Simulation summary

elementary step HCO* + * → CH* + O* on Mo(321)
functional: RPBE//rev-vdW-DF2
E$_{TS}$ − E$_{IS}$, with the adsorbed reactant as initial state: 0.23 eV

decomposition of adsorbed CH$_{2}$CO to adsorbed CH$_{2}$ and adsorbed CO on the Ru(10-15) surface
functional: optB88-vdW//rev-vdW-DF2
remark: the same calculation in rev-vdW-DF2 missed its lab check; the saddle is mainly another motion than the bond's breaking
E$_{TS}$ − E$_{IS}$, with the adsorbed reactant as initial state: 0.67 eV
apparent activation barrier, referenced to the gas-phase reactant: -1.61 eV